crystal  symmetry  case  method  result
Ta₂MoSe₄Te₂  #156  +3% (0001) biaxial strain  r²SCAN+rVV10  lattice constant a 3.578 Å; lattice constant c 20.50 Å; density 7.517 g/cm³; mean distance to the nearest neighbour 2.661 Å; shortest distance from Te to its first shell of neighbours 2.728 Å; longest distance from Te to its first shell of neighbours 2.729 Å
Mn₃Fe₄  #139  -  MEAM (force field)  volume 12 Å³/atom
C₂H₁₂F₆N₆Ti  #12  8 GPa  rVV10  volume 7 Å³/atom
TiNi2Al5  P2/m  -  r²SCAN+rVV10  formation energy -0.3 eV/atom